[PBE+D3(BJ)] indium monotelluride-II, neutral interstitial nitrogen (N_i), supercell size: 32 atoms: density of states within about 0.4 eV of the Fermi energy = 0.400 states/eV per atom
[PBEsol] Sc2BC2 (I4/mmm), neutral C vacancy, 25-atom cell: density of states within about 0.4 eV of the Fermi energy = 0.386 states/eV per atom
[PBE] trigonal Al3Cu2 (P-3m1, trigonal), tin dopant on an aluminum site (Sn_Al) (11-fold site), 11.1% Sn doping: density of states within about 0.4 eV of the Fermi energy = 0.326 states/eV per atom
[PBEsol] Heusler AlNbRu2, neutral ruthenium monovacancy (V_Ru), supercell size: 32 atoms: density of states within about 0.4 eV of the Fermi energy = 0.287 states/eV per atom
[PBE] SnGe (P63mc): density of states within about 0.4 eV of the Fermi energy = 0.077 states/eV per atom
[PBE] C15 Cr2Nb (Fd-3m, cubic), tungsten dopant on a chromium site (W_Cr), substituted fraction x = 1/16 (remark: doubtful): density of states within about 0.4 eV of the Fermi energy = 1.006 states/eV per atom
[LDA] cubic selenium (Se) (Pm-3m, cubic): density of states within about 0.4 eV of the Fermi energy = 0.512 states/eV per atom
[r2SCAN] orthorhombic Ga4In2P3Sb3 (Pmm2, orthorhombic), neutral antimony on the indium site (Sb_In), supercell size: 24 atoms: density of states within about 0.4 eV of the Fermi energy = 0.138 states/eV per atom
[PBE] C15 HfV2 (remark: doubtful): density of states within about 0.4 eV of the Fermi energy = 1.929 states/eV per atom
[PBEsol] orthorhombic HfO4W (Cmmm, orthorhombic) (remark: doubtful): density of states within about 0.4 eV of the Fermi energy = 0.596 states/eV per atom
[MS2] hexagonal CsNa2 (P63/mmc, hexagonal): density of states within about 0.4 eV of the Fermi energy = 0.594 states/eV per atom
[optB86b-vdW] rhombohedral Al2C3Zr5 (R-3m, rhombohedral): density of states within about 0.4 eV of the Fermi energy = 0.345 states/eV per atom
[MS2] trigonal AlCo3Fe2 (P-3m1, trigonal): density of states within about 0.4 eV of the Fermi energy = 0.266 states/eV per atom, spin polarization near the Fermi level = 33.14 %, largest local spin magnetic moment μ_spin = 2.862 Bohr magnetons
[MS2] monoclinic Mo2W (C2/m, monoclinic): density of states within about 0.4 eV of the Fermi energy = 0.545 states/eV per atom
[PBEsol] hexagonal InMnO3 (P63/mmc, hexagonal), neutral oxygen monovacancy (V_O) (3-fold site), supercell size: 30 atoms (remark: not the ground state): density of states within about 0.4 eV of the Fermi energy = 0.195 states/eV per atom, spin polarization near the Fermi level = 0.23 %, M_tot per cell = 23.14 Bohr magnetons, largest local spin magnetic moment μ_spin = 3.614 Bohr magnetons
[RPBE] cubic Al4CoRu3 (Im-3m, cubic) (remark: doubtful): density of states within about 0.4 eV of the Fermi energy = 0.719 states/eV per atom
[PBEsol] HfSe4Ta, nanosheet (remark: doubtful): density of states within about 0.4 eV of the Fermi energy = 0.395 states/eV per atom
[PBEsol] hexagonal N3Nb2Ta (P-6m2, hexagonal), neutral tantalum monovacancy (V_Ta), supercell size: 24 atoms: density of states within about 0.4 eV of the Fermi energy = 0.284 states/eV per atom
[r2SCAN] L12 TiZn3 (Pm-3m), Zr substituting for Ti, 25% Zr: density of states within about 0.4 eV of the Fermi energy = 0.651 states/eV per atom
[r2SCAN] rhombohedral RuSc (R-3m, rhombohedral), with +2% equibiaxial strain applied parallel to (111): density of states within about 0.4 eV of the Fermi energy = 0.767 states/eV per atom
[TPSS] orthorhombic titanium monosilicide (TiSi) (Cmmm, orthorhombic), hafnium dopant on a titanium site (Hf_Ti), 6.25% Hf doping: density of states within about 0.4 eV of the Fermi energy = 0.593 states/eV per atom
[r2SCAN] Cr2VO4 (Fd-3m), neutral V vacancy, 28-atom cell: density of states within about 0.4 eV of the Fermi energy = 0.156 states/eV per atom, spin polarization near the Fermi level = 90.66 %, M_tot per cell = 31 Bohr magnetons, largest local spin magnetic moment μ_spin = 3.020 Bohr magnetons
[PBE] Li2CuP (P63/mmc), Pb substituting for Li, 1 in 16: density of states within about 0.4 eV of the Fermi energy = 0.117 states/eV per atom
[PBE] orthorhombic Si4Ta2TiW (Pmm2, orthorhombic): density of states within about 0.4 eV of the Fermi energy = 0.492 states/eV per atom